Crystal	Space group	Method	Remark	Result
CeH6Y2	I4/mmm	r2SCAN	the magnetic order is undecided	largest site-resolved magnetic moment 0.93 μB; μ0M 0.00 T; abs(P(EF)) 0.00 %; energy of the lowest non-ferromagnetic order relative to the ferromagnetic state -2 meV per magnetic atom
Ca4O2Si	Amm2	r2SCAN	the magnetic order is undecided	largest site-resolved magnetic moment 0.29 μB; μ0M 0.01 T; abs(P(EF)) 3 %
Co7H	R-3m	PBEsol	-	largest site-resolved magnetic moment 1.68 μB; μ0M 1.67 T; abs(P(EF)) 70 %; energy of the lowest non-ferromagnetic order relative to the ferromagnetic state 13 meV per magnetic atom
SrCu2PdO4	Ama2	r2SCAN+U	-	largest site-resolved magnetic moment 0.59 μB; μ0M 0.00 T; energy of the lowest non-ferromagnetic order relative to the ferromagnetic state -47 meV per magnetic atom
Cr7Ge	C2/m	r2SCAN	the magnetic order is undecided	largest site-resolved magnetic moment 2.73 μB; μ0M 0.00 T; abs(P(EF)) 0.00 %
Nb5Co3	P4/mmm	r2SCAN	-	largest site-resolved magnetic moment 1.68 μB; μ0M 0.44 T; abs(P(EF)) 43 %; energy of the lowest non-ferromagnetic order relative to the ferromagnetic state 20.3 meV per magnetic atom
MoSeF7	P-1	r2SCAN+U+rVV10	-	largest site-resolved magnetic moment 1.72 μB; μ0M 0.00 T; energy of the lowest non-ferromagnetic order relative to the ferromagnetic state -3 meV per magnetic atom
MnO6SnV	P-31c	r2SCAN+U+rVV10	the magnetic order is undecided	largest site-resolved magnetic moment 2.75 μB; μ0M 0.45 T; energy of the lowest non-ferromagnetic order relative to the ferromagnetic state 0.0 meV per magnetic atom
Ba2O6VW	Fm-3m	HSE06	-	largest site-resolved magnetic moment 2.10 μB; μ0M 0.00 T; energy of the lowest non-ferromagnetic order relative to the ferromagnetic state -64.5 meV per magnetic atom
Li2MgFeO4	P2/c	r2SCAN+U	-	largest site-resolved magnetic moment 3.31 μB; μ0M 0.00 T; energy of the lowest non-ferromagnetic order relative to the ferromagnetic state -39 meV per magnetic atom
Ti2CuSn	Cmcm	r2SCAN	-	largest site-resolved magnetic moment 0.88 μB; μ0M 0.00 T; abs(P(EF)) 0.00 %; energy of the lowest non-ferromagnetic order relative to the ferromagnetic state -16 meV per magnetic atom
B2Ti3	Cmmm	r2SCAN	-	largest site-resolved magnetic moment 1.00 μB; μ0M 0.00 T; abs(P(EF)) 0.00 %; energy of the lowest non-ferromagnetic order relative to the ferromagnetic state -8 meV per magnetic atom